Computed values

* SiO2 film on the Si(001) substrate, Si atom (bonded to 1 H at 1.45 Å, 1 O at 1.66 Å and 2 Si at 2.34 to 2.36 Å; bonded to the added H; 0.7 Å into the Si from the interface) at a regular Si-Si bond with added 2 H (charge 0; 1.2 Å into the amorphous SiO2 from the interface) in a stack: HSE06 ΔSCF (remark: atoms' shifts narrowly missed their lab check; one small model of the interface; the frozen core made Si's shifts 12% too large in test molecules) Si 2p binding energy shift with respect to the same atom without the defect -0.08 eV